At the DFT (r2SCAN) level, interstitial O at the coincidence interface of Al3Sc(111) with Si-terminated 3C-SiC(111) (1.16 nm² of interface per solute atom, surface cell ratio 4:13, relative rotation 13.9°, residual SiC strain 4.1% / 4.1%) (remark: not checked against measurements; an idealized interface, with no sites tried inside the SiC; the conductor would break within itself first) shows a free-surface segregation energy from an interstitial site in bulk Al$_3$Sc (negative if bound), solute on the Al$_3$Sc fracture surface of -1.64 eV.
According to DFT (r2SCAN), interstitial O at the coincidence interface of Al3Sc(111) with Ti-terminated TiN(111) (one solute atom per 0.87 nm², matched at 1:4 surface cells, rotated by 0°, TiN strained by -3.4% and -3.4%) (remark: not checked against measurements; an idealized interface, with no sites tried inside the TiN; the conductor would break within itself first) has a bulk-to-free-surface segregation energy of an interstitial solute, bulk Al$_3$Sc to TiN fracture surface (negative ⇒ segregation favoured) of -2.45 eV.
At the DFT (r2SCAN) level, interstitial O at the coincidence interface of Al3Sc(111) with O-terminated α-quartz SiO2(0001) (0.87 nm² of interface per solute atom, surface cell ratio 3:4, relative rotation 30°, residual SiO$_2$ strain 1.7% / 1.7%) (remark: not checked against measurements; an idealized interface, with no sites tried inside the SiO2; the partner has distorted; a lower structure may exist; the conductor would break within itself first; the fracture surfaces are metastable; the bare oxygen-rich face may have a lower form) shows a free-surface segregation energy from an interstitial site in bulk Al$_3$Sc (negative if bound), solute on the Al$_3$Sc fracture surface of -1.52 eV.
At the DFT (r2SCAN) level, interstitial C at the Al$_3$Sc(111)/Ti(0001) coincidence interface (1 solute per 0.87 nm², 1:4 surface unit cell match, twist angle 0°, Ti strain -1.6% and -1.6%) (remark: not checked against measurements; an idealized interface, with no sites tried inside the Ti; a lower, rearranged form isn't counted; the conductor would break within itself first) shows a free-surface segregation energy from an interstitial site in bulk Al3Sc (negative if bound) (solute on the Ti fracture surface) of -1.30 eV.